DFT results

low-density amorphous InGaZnO4 (4.75 g/cm³), O atom (neighbours Ga at 1.82 Å (which has 4 O), Zn at 1.94 Å (4 O), In at 2.16 Å (3 O); 3.03 Å from the defect) at an O vacancy (charge +1; the missing O was bonded to 2 In and 1 Zn; nearest metals In at 2.1 Å, Zn at 2.4 Å, Zn at 2.8 Å, Zn at 3.7 Å and Ga at 4.0 Å); HSE06 on r²SCAN geometries (remark: a learned potential made the glass; this form is never the stable one in HSE06); s-like net spin within the atom's PAW radius: 0.011 electrons; on-site p spin magnetisation within the PAW radius: 0.063 electrons
α-cristobalite SiO2(101) with 4.9 single silanols per nm², O atom (in C3H8O3V; bonded to H and V; donating an H bond to O) of the adsorbed product of the step O-VO(OiPr)2* + H2O → O-VO(OH)(OiPr)* + iPrOH (earlier: VO(OiPr)3 binds at O-H and loses OiPr as iPrOH), coverage 0.61 per nm²; PBEsol ΔSCF on r²SCAN+rVV10 geometries (remark: its lab check passed, but had no case like this; the product may have lower forms); O 1s core ionization energy (relative to the vacuum level of the surface with no adsorbate, calibrated using one experimental peak): 537.48 eV; XPS chemical shift of O 1s from the substrate component: -0.46 eV
polar orthorhombic (Pca21) Hf0.5Zr0.5O2 with Ti on 12.5% of the cation sites, εxx = εyy = -2% referred to the polar phase's (111) plane, this phase's own lowest-energy orientation, one SQS realization, Hf14Zr14Ti4O64; PBEsol (remark: not checked against measurements); relative energy with respect to the ferroelectric Pca2_1 film: -0.5 meV per formula unit
PbF2(s) in Fm-3m, etch reaction PbF2(s) + 2 HI(g) → PbI2(g) + 2 HF(g); ωB97M-V//r²SCAN+rVV10 (remark: only r2SCAN+rVV10 has a lab check's verdict); total reaction energy per atom removed: 1.17 eV
amorphous In-Ga oxide (In:Ga = 1:2), Ga atom (bonded to 4 O; to 5 O without the defect; 2.37 Å from the defect) at an O vacancy holding two H (charge 0; as two H on metals; the missing O was bonded to 3 Ga; nearest metals Ga at 1.9 Å, Ga at 2.3 Å, Ga at 2.4 Å, Ga at 2.9 Å and Ga at 3.0 Å); r2SCAN (remark: not checked against measurements; a learned potential made the glass; with the core hole its sign may differ); initial-state contribution to the Ga 1s binding energy shift from the average over Ga atoms in the defect-free film: -0.02 eV; defect-induced initial-state shift in the Ga 1s binding energy of the same atom: 0.31 eV
amorphous 3:2:1 indium-gallium-zinc oxide, O atom (bonded to 1 In, 1 Ga and 1 Zn; 3.19 Å from the defect) at an O vacancy (charge 0; the missing O was bonded to 4 In; nearest metals In at 1.7 Å, In at 2.1 Å, In at 2.1 Å, In at 2.3 Å and Ga at 3.3 Å); r2SCAN (remark: not checked against measurements; a learned potential made the glass; with the core hole its sign may differ); initial-state contribution to the O 1s binding energy shift from the average over O atoms in the defect-free film: 0.60 eV; defect-induced initial-state shift in the O 1s binding energy of the same atom: 0.25 eV
pristine GaN(10-10), ordered monolayer of the thiol C6HF5S (R-SH → RS* + H*, R = pentafluorophenyl, H* on a surface anion), areal density 2.43 nm⁻², 2-molecule supercell; rev-vdW-DF2 (remark: this kind of calculation missed its lab check; such tilts were far too large); average inclination of the tails to the substrate normal: 65 degrees
α-Ga2O3 (R-3c) with Hf on 6.25% of the Ga sites (2.6×10²¹ cm⁻³), periodic array of neutral dopants, at the undoped r2SCAN lattice, no spin-orbit coupling; TASK on r²SCAN geometries (remark: the same calculation in HSE06 missed its lab check); optical effective mass for the same electron doping modeled by a rigid Fermi-level shift in the undoped host: 0.539 mₑ; unscreened ħω_p (undoped host, rigid bands, same electron concentration): 2.57 eV